{"compound": "orthorhombic palladium selenide Pd3Se", "space_group": "Cmcm, no. 63", "method": "LDA", "remark": "doubtful: it includes the strain energy of another functional's geometry", "formation energy [eV per atom]": -0.13}
{"compound": "tetragonal lanthanum zirconium titanium silicide La2ZrTiSi2", "space_group": "P-4m2, no. 115", "method": "BEEF-vdW", "remark": "doubtful: it includes the strain energy of another functional's geometry", "formation energy [eV per atom]": -0.57}
{"compound": "rhombohedral NaLiPbGeCl6", "space_group": "R3, no. 146", "method": "PBEsol+D3(BJ)", "remark": "doubtful: it includes the strain energy of another functional's geometry", "formation energy [eV per atom]": -1.38}
{"compound": "orthorhombic CsAuHgTeSe", "space_group": "Aem2, no. 39", "system": "1 + 1 superlattice", "method": "HSE06", "formation energy [eV per atom]": -0.62}
{"compound": "orthorhombic MnNiSeS", "space_group": "Pmm2, no. 25", "system": "1 + 1 superlattice", "method": "HSE06", "remark": "doubtful: it includes the strain energy of another functional's geometry", "formation energy [eV per atom]": 0.08}
{"compound": "tetragonal intermetallic LaAuIn3", "space_group": "I4mm, no. 107", "method": "vdW-DF3-opt1", "formation energy [eV per atom]": -0.50}
{"compound": "RuB", "space_group": "P-6m2", "method": "PBEsol", "formation energy [eV per atom]": -0.36}
{"compound": "hexagonal scandium zirconium titanium oxide Sc4ZrTiO2", "space_group": "P-6m2, no. 187", "system": "1 + 1 superlattice", "method": "TM", "remark": "doubtful: it includes the strain energy of another functional's geometry", "formation energy [eV per atom]": -1.51}